First-principles data

Task: estimate the r2SCAN meta-GGA result for Mg_Nb substitutional defect in amorphous NbN (site-averaged) (remark: a learned potential made the glass).
Answer: electrons lost by Mg according to Bader charge analysis 1.70 e, Mg Bader volume 4.8 Å^3, magnetic moment of Mg 0 μ_B and distance from Mg to its nearest neighbor 2.12 Å

Q: What does r2SCAN meta-GGA give for a Mg interstitial defect in dimolybdenum carbide in #60?
A: The QTAIM atomic charge q(Mg) is 1.53 e, the local magnetic moment on Mg is 0 μ_B, the V_rel is 13.1 Å^3, the shortest Mg-C interatomic distance is 2.32 Å and the shortest Mg-Mo interatomic distance is 2.36 Å.

Q: What does r2SCAN meta-GGA give for the B-B pair (B_Mg–B_Mg) in magnesium oxide in #225 (charge 0, atom: Mg with 6 O at 1.97 to 2.13 Å and 1 B at 2.48 Å, 2.5 Å from the defect) (remark: leaves out electrons in basins with no nucleus)?
A: The net Bader charge on Mg in the ground state is 1.66 e and the Mg Bader charge variation ΔQ with respect to the perfect lattice is -0.01 e.

Task: estimate the r2SCAN meta-GGA result for the Mg-H pair (Mg_B–H_i) in h-boron nitride (at the measured lattice, charge 0, atom: Mg with 4 N at 1.91 to 2.16 Å and 1 H at 2.00 Å, part of the defect).
Answer: net Bader charge on Mg in the ground state 1.62 e